Formula, Case, Theory, Remark, Thermochemical threshold at 0 K [eV]
gas-phase DI process e⁻ + Pt(CO)3(NH3) → 2e⁻ + Pt(CO)3⁺ + NH3, -, r2SCAN-D4//ωB97X-D3(BJ), not checked against measurements, 9.03
the gas-phase ion-pair formation e⁻ + Mo(PhEt)(CO) → Mo(CO)⁻ + PhEt⁺ + e⁻, PhEt: ethylbenzene, ωB97M-V//ωB97X-D3(BJ), not checked against measurements; the double hybrid and the other functionals disagree; a ground state's spin is unsure; spin-contaminated, 10.50
gas-phase dissociative attachment (e + Y(SH)2 → SH⁻ + Y(SH)), -, r2SCAN-D4//ωB97X-D3(BJ), not checked against measurements, 1.74
dissociative ionization of gaseous SiCl3Br into SiCl3 + Br⁺ + 2 e⁻ by electron impact, -, ωB97M-V//ωB97X-D3(BJ), not checked against measurements, 15.62
gas-phase ion-pair formation e⁻ + AsH2(NMe2) → AsH(NMe2)⁺ + H⁻ + e⁻, -, CCSD(T)//ωB97X-D3(BJ), not checked against measurements, 8.82
the gas-phase ion-pair formation e⁻ + MoO2(acac) → MoO2⁺ + acac⁻ + e⁻, acac: acetylacetonato, ωB97M-V//ωB97X-D3(BJ), not checked against measurements, 11.14
electron-impact dissociative attachment of PbI2 gas forming PbI and I⁻, -, B2GP-PLYP-D3(BJ)//ωB97X-D3(BJ), not checked against measurements, -0.53
gas-phase dissociative ionization e⁻ + CH2NHMe → MeN=CH2⁺ + H + 2 e⁻, parent molecule: methylaminomethyl radical, r2SCAN-D4//ωB97X-D3(BJ), not checked against measurements, 10.38
the gas-phase ion-pair formation e⁻ + InCl2(NMe3) → InCl(NMe3)⁺ + Cl⁻ + e⁻, -, ωB97M-V//ωB97X-D3(BJ), not checked against measurements, 6.63
gas-phase ion-pair formation e⁻ + TeMe(NHMe) → Te(NHMe)⁺ + CH3⁻ + e⁻, -, B2GP-PLYP-D3(BJ)//ωB97X-D3(BJ), not checked against measurements; a ground state's spin is unsure, 9.81
"reaction AgCl(CO)(g) + e⁻ → Ag(CO)⁻(g, weakly bound fragment complex) + Cl(g)", -, r2SCAN-D4//ωB97X-D3(BJ), not checked against measurements, 3.24
the gas-phase dissociative electron attachment e⁻ + Ru(dmbd)(CO)3 → Ru(dmbd)(CO)2⁻ + CO, "dmbd: 2,3-dimethylbutadiene", r2SCAN-D4//ωB97X-D3(BJ), not checked against measurements, 0.54
the gas-phase ion-pair formation e⁻ + InH(NH2) → In(NH2)⁺ + H⁻ + e⁻, -, CCSD(T)//ωB97X-D3(BJ), not checked against measurements, 8.21
gas-phase dissociative ionization e⁻ + TeMe(SH) → Te(SH) + CH3⁺ + 2 e⁻, -, B2GP-PLYP-D3(BJ)//ωB97X-D3(BJ), not checked against measurements, 11.89
gas-phase dissociative ionization e⁻ + SiPh(OMe)2 → SiPh(OMe) + OCH3⁺ (rearranged) + 2 e⁻, -, ωB97M-V//ωB97X-D3(BJ), not checked against measurements, 10.22
electron-induced dipolar dissociation of gaseous CH2F2 into F⁻ and CH2F⁺, -, CCSD(T)//ωB97X-D3(BJ), not checked against measurements, 10.73